Task: estimate the r²SCAN+rVV10 result for KSmO2 (P63/mmc).
Answer: highest Γ-point phonon frequency without LO–TO splitting 481 cm-1, frequency of the most intense IR-active mode 241 cm-1, IR intensity ratio I<sub>max</sub>/ΣI 78 %, maximum IR mode intensity 2045 km/mol per formula unit and volume-normalized sum of all IR mode intensities 38.70 km/mol per Å³

Q: What does HSEsol give for BSb (F-43m)?
A: The total (electronic + ionic) dielectric constant is 10.7.

Task: estimate the perturbation theory (r²SCAN) result for Ra<sub>2</sub>YBiO<sub>6</sub> (Fm-3m, cubic) (temperature: 900, bands: hse06, carriers: electrons, doping: 19).
Answer: clamped-ion permittivity ε<sub>∞</sub> used for AMSET transport calculations 4.4

Task: estimate the HSE06 result for Bi2TiO5 (Cmc21).
Answer: minimum vertical separation between the two lowest conduction bands near the CBM (HSE06, up to 5 eV) 0.36 eV

Task: estimate the r²SCAN result for CaY<sub>5</sub>P<sub>2</sub>S<sub>4</sub> (C2/m, monoclinic).
Answer: spectral width of the transparent region above the lowest plasmon frequency 0.36 eV, width of the hyperbolic energy window 0.00 eV, CIELAB chroma 33, CIE 1976 lightness (L*) 34, a* value 23 and b* color value (+ yellow, − blue) -24

Q: What does r²SCAN give for TaO(AsO<sub>4</sub>) (P4/n, tetragonal)?
A: The shear elastic modulus is 66 GPa and the elastic modulus (E) is 154 GPa.

Q: What does r²SCAN+rVV10 give for the (011) face of Na<sub>2</sub>InAlSn<sub>4</sub> (P2<sub>1</sub>, monoclinic) (remark: may be polar)?
A: The surface formation energy is 0.69 J/m².

Task: estimate the AMSET without the carriers' screening of phonons (r²SCAN's bands fitted to HSE06's, with spin-orbit coupling) result for InGaTe<sub>2</sub> (R3m, rhombohedral) (temperature: 600, bands: hse06, carriers: electrons, doping: 19).
Answer: thermoelectric power from AMSET for 10¹⁹ electrons/cm³ at 600 K -309 μV K⁻¹, AMSET power factor at 600 K and optimal electron doping 23.9 μW/(cm K²), n-type PF_max at 600 K (AMSET, best axis) 25.0 μW/(cm K²), best-to-worst-axis S²σ ratio at 600 K from AMSET, at the electron concentration that maximizes the best-axis S²σ 1.1 and zT_max (n-type, 600 K, assumed κ<sub>lat</sub>) 0.88

Q: What does r²SCAN+U give for MgVO<sub>2</sub> (R-3m, rhombohedral)?
A: The compression modulus is 174 GPa.

Task: estimate the an independent-particle absorption spectrum (r²SCAN+U) result for La2CuScO6 (P21/c).
Answer: photovoltaic efficiency limit for an absorber thickness of 100 nm 27.0 %

Q: What does optB86b-vdW give for Cs<sub>6</sub>SBr (C2/m, monoclinic)?
A: The crystal density is 2.63 g/cm3, the E<sub>compound</sub> − E<sub>competing</sub> phases is 73 meV atom⁻¹ and the density of states at the Fermi level is 0.58 per eV per atom.

Q: What does r²SCAN give for SrHo<sub>2</sub>PtO<sub>5</sub> (P4/mbm, tetragonal)?
A: The crystal density is 9.57 g/cm3.

Q: What does r²SCAN+rVV10 give for the (120) face of Gd<sub>2</sub>CoIrB<sub>4</sub> (Pmn2<sub>1</sub>, orthorhombic)?
A: The surface formation energy is 2.20 J/m².

Q: What does r²SCAN give for GeSiAs<sub>2</sub> (P2/m, monoclinic) (remark: without LO-TO splitting)?
A: The maximum zone-center phonon frequency (no LO-TO splitting) is 440 cm-1.

Task: estimate the r²SCAN result for the (11-20) face of 4H-indium nitride (P6<sub>3</sub>mc, hexagonal).
Answer: surface formation energy 1.52 J/m²

Q: What does r²SCAN+rVV10, harmonic give for Sc2Ti5Ge2N10 (P-3m1)?
A: The min. optical phonon freq. at Γ (DFT-r2SCAN, neg. if imag.) is 53 cm-1, the r2SCAN wavenumber of the highest optical mode at Γ excluding the non-analytical term is 851 cm-1, the lowest wavenumber of the cell-doubling phonons calculated with r2SCAN (negative if imaginary) is 22 cm-1, the most negative vibrational frequency with the r2SCAN meta-GGA (0 if all frequencies are real) is 0 cm-1, the maximum phonon frequency (r2SCAN) is 851 cm-1 and the mode-averaged phonon frequency ω<sub>avg</sub> from the r2SCAN meta-GGA is 417 cm-1.